Calculations on Ti2CuRuNi2Al2 in P4mm (1 + 1 superlattice) with DFT-PBE yield a density of states within about 0.4 eV of the Fermi level of 0.631 states/eV per atom, a spin polarisation near the Fermi level of 7.85 % and a largest spin moment on one atom of 0.288 μB.

With PBE+D3(BJ), we obtain for a 2D slab of BiSbTe3 (bilayer, 180° twist, Te above subsurface Te) (remark: doubtful) an ionization energy of 4.78 eV.

With PBE+D3(BJ), we obtain for a 2D slab of Sb2Se2Te (bilayer, one layer rotated by 180°, Se directly above Te) a lattice constant a of 4.081 Å, a mean distance to the nearest neighbour of 2.904 Å, a height between the outermost atoms of 17.59 Å and a spacing of the two layers' centres of 10.61 Å.

Calculations on ordered Mg0.25Zn0.25Cd0.5O in P4/mmm ((1,1) superlattice) with SevenNet-0 (machine-learned potential) yield a bulk modulus of 152 GPa.

Calculations on a sheet of InGaS2 (two layers, parallel, S over a hollow) with PBE+D3(BJ) (remark: doubtful) yield an ionization energy of 5.68 eV.

With MACE-MPA-0 (machine-learned potential), we obtain for AlInGa4P6 in P3m1 (1 + 1 superlattice) an elastic constant C44 of 34.92 GPa.

Calculations on Mg2ZnCdO4 in P-4m2 (1 + 1 superlattice) with DFT-PBEsol yield a shear modulus (Hill average) of 34.15 GPa, a Young's modulus (Hill average) of 93.74 GPa, an elastic constant C11 of 189.8 GPa, an elastic constant C12 of 68.88 GPa, an elastic constant C13 of 111.7 GPa and an elastic constant C33 of 139.1 GPa.

Calculations on a sheet of MnBi2Te4 (two layers, parallel, Te over Te) with r2SCAN+rVV10 yield an ionization energy of 4.86 eV.

With DFT-PBEsol, we obtain for ZrTi2VSi2Ge2 in Pmm2 ((1,1) superlattice) an energy of formation of -0.49 eV/atom.

With DFT (LDA), we obtain for a 2D slab of WSTe (bilayer, one layer rotated by 180°, S directly above W) a binding energy of the two layers of 0.237 J/m².

Calculations on AgAuY2O4 in P-6m2 with BLYP (remark: doubtful: it includes the strain energy of another functional's geometry) yield an energy of formation of -2.42 eV/atom.

With PET-OMAD-S (machine-learned potential), we obtain for ordered Zr0.5Ti0.5TaW in Pmma ((1,1) superlattice) a volume of 17.6 Å³/atom.

Calculations on CoNiCu2 in P4mm with PET-OMat-S (machine-learned potential) yield a volume of 11.3 Å³/atom.

Calculations on FeCoPdNi in R3m with PET-OMat-S (machine-learned potential) yield an elastic constant C11 of 260.7 GPa, an elastic constant C12 of 114.6 GPa, an elastic constant C13 of 91.56 GPa, an elastic constant C33 of 297.0 GPa, an elastic constant C44 of -8.05 GPa and a highest zone-centre vibration of the computed cell of 258.7 cm⁻¹.

With DFT-PBEsol, we obtain for Pt3SnPbTeS in R3m ((2,2) superlattice) (remark: doubtful: it relaxed to a cell whose proportions differ from the given one's by over 8%) a volume of 21.2 Å³/atom.

Calculations on HfGeZr2O8 in P1 ((2,2) superlattice) with DFT (r2SCAN) yield a mean electron mass of 1.64 m_e.

Calculations on a 2D slab of ordered In0.5Ga0.5Te with r2SCAN+D3(BJ) (remark: doubtful) yield an electron affinity of 3.90 eV.

Calculations on LuIr3B2 in P6/mmm with DFT-PBEsol yield an energy of formation of -0.69 eV/atom.

With HSEsol, we obtain for a 2D slab of ordered In0.5Ga0.5Se (bilayer, one layer rotated by 180°, Se directly above Se) (remark: doubtful) an electron affinity of 4.38 eV.

With WC, we obtain for ordered NiSi0.25Ge0.75 in Pm a density of states within about 0.4 eV of the Fermi level of 0.314 states/eV per atom.

Calculations on a sheet of Bi2SeTe2 (two layers, parallel, Te over Se) with PBE+D3(BJ) yield an ionization energy of 5.05 eV.

Calculations on Ti2Ta2CN in Cmmm ((1,1) superlattice) with WC (remark: doubtful: it includes the strain energy of another functional's geometry) yield an energy of formation of -0.91 eV/atom.

Calculations on Li2CuGe in F-43m with DFT-PBE yield a density of states within about 0.4 eV of the Fermi level of 0.264 states/eV per atom.

With DFT-PBE, we obtain for FeMoCo3Pt3 in Pmm2 ((2,2) superlattice) a calculated band gap of 0.00 eV.

Calculations on a sheet of InGaSSe (two layers, turned 180°, S over Ga) with DFT (LDA) yield a calculated smallest direct gap of 1.149 eV.

With DFT-PBEsol, we obtain for TiSnSe4 in I-4 (1 + 1 superlattice) an energy of formation of -0.53 eV/atom.

With optB88-vdW, we obtain for SrSe2 in I4/mmm a mean electron mass of 0.45 m_e.

Calculations on a 2D slab of niobium diselenide (bilayer, one layer rotated by 180°, Se directly above Nb) with PBE+D3(BJ) yield a density of states within about 0.2 eV of the Fermi level of 0.890 states/eV per atom and a binding energy of the two layers of 0.544 J/m².

Calculations on a 2D slab of tungsten disulfide (two monolayers in the same orientation, sulfur above tungsten) with DFT-PBE (remark: doubtful) yield an electron affinity of 3.90 eV.

Calculations on ordered GeTe0.5S1.5 in C2 with optB88-vdW (remark: doubtful: it includes the strain energy of another functional's geometry) yield an energy of formation of -0.34 eV/atom.

With r2SCAN+rVV10, we obtain for a 2D slab of indium monoselenide an energy of formation of -0.60 eV/atom.

With DFT-PBEsol, we obtain for CrMoN2 in P-3m1 (remark: doubtful) a density of states within about 0.4 eV of the Fermi level of 0.679 states/eV per atom.